r2SCAN+rVV10//rev-vdW-DF2 gives the reaction of adsorbed Al(CH3)2 with adsorbed TiF4 to give adsorbed Al(CH3)2F and adsorbed TiF3 on Al-terminated γ-TiAl(110) (remark: this method puts whole depositions too far uphill; the energy of spin polarization is rev-vdW-DF2's; the slab's lower magnetic state isn't used) a surface reaction energy ΔE, each adsorbate in its own cell of 0.27 eV.

HSE06-D3(BJ)//r2SCAN+rVV10 gives the reaction BuNH2 → C4H10N* + H* (by N-H scission, opening one of the surface's Si-N bonds; BuNH2 = butylamine) on amorphous Si3N4 with 4.3 NH2 and 4.3 NH per nm² (1.16 nm² cell) (remark: not checked against measurements; its edge-sharing tetrahedra may be unusually reactive; one patch of a glass that a learned potential made; the slab has a lower form) a ΔEr for forming the adsorbed products from the non-interacting reactants of -0.65 eV.

HSE06-D3(BJ)//r2SCAN+rVV10 gives the reaction O-Hf(NMe2)3* + H2O → O-Hf(NMe2)2(OH)* + HNMe2 (co-reactant's ligand exchange; following O-H* + Hf(NMe2)4 → O-Hf(NMe2)3* + HNMe2; the grafted Hf is bonded to one O and one OH of the surface) on a-InGaZnO4 with 6.9 OH/nm² (surface cell area 1.16 nm²) (remark: not checked against measurements; one patch of a glass that a learned potential made; other bonds change too) a reaction energy with both reactants and products at infinite separation of -0.89 eV, an energy of the adsorbed products relative to the separated reactants, before desorption of -1.67 eV and an energy of desorption of the gaseous product of 0.78 eV.

r2SCAN on r2SCAN+rVV10 geometries predicts that the reaction Si-C + HBr → Si-Br + H-C of one molecule with one Si-C bond in hydrogenated amorphous silicon carbonitride (SiCN:H) with 39% H (modelled as Si36N22C28H54) (lowest found in a search over such bonds) (remark: the same calculation in r2SCAN+rVV10 missed its lab check on reaction energies; the glass is a bond-switching model) has a product-state energy with the free molecule plus empty glass as the zero of energy (negative = more stable) of -1.29 eV.

optB88-vdW//rev-vdW-DF2 predicts that the Cl-elimination step SiCl2N(C(CH3)(NCH3))(CH3)(ad) → SiClN(C(CH3)(NCH3))(CH3)(ad) + Cl(ad) on the Ni/Si termination of NiSi(111) (remark: not checked against measurements) has a surface reaction energy ΔE, each adsorbate in its own cell of -0.22 eV.

r2SCAN+rVV10//rev-vdW-DF2 predicts that SiHOCH(CH2N(CH3)2)(CH3)* → SiOCH(CH2N(CH3)2)(CH3)* + H* on the Ni-terminated δ-Ni2Si(100) surface (b < a < c) (remark: not checked against measurements) has a surface reaction energy ΔE, each adsorbate in its own cell of -0.25 eV.

optB88-vdW//rev-vdW-DF2 gives the reaction CHC(O)CF(O)O* → CHCO* + OCFO* on Cu(111) (remark: not checked against measurements) a surface reaction energy ΔE, each adsorbate in its own cell of -1.53 eV.

rev-vdW-DF2 predicts that formation of cyclo[CH2CH2CH2CH2CH]* and H* from cyclo[CH2CH2CH2CH2CH2]* on the Ir(211) facet (remark: not checked against measurements) has a surface reaction energy ΔE, each adsorbate in its own cell of -0.75 eV.

optB88-vdW//r2SCAN+rVV10 predicts that the reaction Si(nPr)(OMe)3 → Si(nPr)(OMe)2* + OMe* (Si(nPr)(OMe)3 = trimethoxy(propyl)silane) on native copper oxide modeled as Cu2O(100) with 5.6 bridging OH nm⁻² (1.43 nm² surface unit cell) (remark: not checked against measurements; a product has no bond to the surface, and might desorb) has a ΔE_rxn (separated reactants → adsorbed products, surface annealed) of -1.29 eV.

r2SCAN+rVV10//rev-vdW-DF2 gives the elementary step CH3CH2CH2CH* → CH3CH2CH2C* + H* at the N/Ti-terminated (100) surface of TiN (remark: not checked against measurements) a surface reaction energy ΔE, each adsorbate in its own cell of 0.67 eV.

r2SCAN+rVV10//rev-vdW-DF2 predicts that the reaction SiH3SiH2* → SiH3* + SiH2* on Ru(10-15) (remark: not checked against measurements; an adsorbate has partly split) has a surface reaction energy ΔE, each adsorbate in its own cell of -0.57 eV.

rev-vdW-DF2//r2SCAN+rVV10 gives the etch step *Zn + *SH + HBr(g) → *Zn-Br + H2S(g) (HBr turning SH into H2S) on zinc-blende ZnS(110), with one H2S for each top Zn, a third of them split into SH and H (surface unit cell of 1.22 nm²) (remark: not checked against measurements; the product is barely a minimum; the reference surface relaxed to a lower form) a ΔE from separated reactants to adsorbed products, prior to desorption of -0.09 eV.

rev-vdW-DF2 gives the elementary step CH3C(O)CHC(CH2)O* + O* → CH2C(O)CHC(CH2)O* + OH* on Rh(211) (remark: not checked against measurements) a surface reaction energy ΔE, each adsorbate in its own cell of -0.35 eV.

r2SCAN+rVV10//rev-vdW-DF2 predicts that MoBr2* → MoBr* + Br* on Mo(110) precovered with 23.2 B/nm² (1.12 nm² surface supercell) (remark: this method puts whole depositions too far uphill) has a surface reaction energy ΔE, each adsorbate in its own cell of -0.44 eV.

rev-vdW-DF2//r2SCAN+rVV10 predicts that the reaction O-H* + Ti(NMe2)4 → O-Ti(NMe2)3* + HNMe2 (Ti(NMe2)4 = tetrakis(dimethylamido)titanium) at a full inhibitor layer of acetic acid (bound by AcOH + OH* → C2H3O2* + H2O; 3.4 per nm²), less one molecule per cell, on a-SiO2 (4.1 OH/nm²) (1.45 nm² surface unit cell) (remark: not checked against measurements; one patch of a glass that a learned potential made; the slab has a lower form) has a ΔEr for forming the adsorbed products from the non-interacting reactants of -1.46 eV.

rev-vdW-DF2 predicts that the reaction O2* → 2 O* on Ru/Si-terminated CsCl-type RuSi(110) precovered with 13.4 O per nm² (0.97 nm² surface supercell) (remark: not checked against measurements; the surface itself rearranges; the layer rearranges into a higher form than its reference, and a lower one may exist; an adsorbed state may be short-lived; it may split as it lands; the layer rearranges into a lower form than its reference; the layer has a lower arrangement that the search missed; may include a further rebuilding of the surface) has a surface reaction energy ΔE, each adsorbate in its own cell of -3.61 eV.